According to r²SCAN, Zn on Ga's site in zinc-blende GaP (F-43m) (charge -1, atom: P with 3 Ga at 2.34 Å and 1 Zn at 2.35 Å, 2.3 Å from the defect) has a ground-state q_Bader(P) of -0.80 e and a change in P Bader charge relative to the perfect crystal of 0.00 e. According to r²SCAN, migration of the P interstitial in IrSi (Pnma) (P displacing Si from its lattice site at rest, top saddle point for migration within (001), 1 Si + 4 Ir neighbours, Si host atoms off their ideal sites) has a P Bader charge of -0.27 e and a V_Bader(P) of 13.7 Å3. At the r²SCAN level, phosphorus interstitial in amorphous Ti42Si8N50 (starting positions at the largest voids, after relaxation, mean over sites) (remark: a learned potential made the glass) shows a QTAIM charge of P at the equilibrium position of -1.32 e, a V_Bader(P) at the energy minimum of 22.2 Å3, a magnetic moment of P at rest of 0 μ_B and a dNN of P at its relaxed site of 2.32 Å. At the r2SCAN on r2SCAN+rVV10 geometries level, a surface P atom (bonded to H and 3 In; 0.3 Å below the adsorbate-free surface's top heavy atom) beside the adsorbed product of the step N2H4 → NHNH2* + H* (N2H4 dissociates at a bond to H) on InP(110) (clean surface) (adsorbed at an areal density of 0.68/nm²) (remark: the product may have lower forms) shows a ground-state partial charge on P from Bader analysis of -0.17 e and a q_Bader(P) with the core hole (hole charge included) of -0.50 e.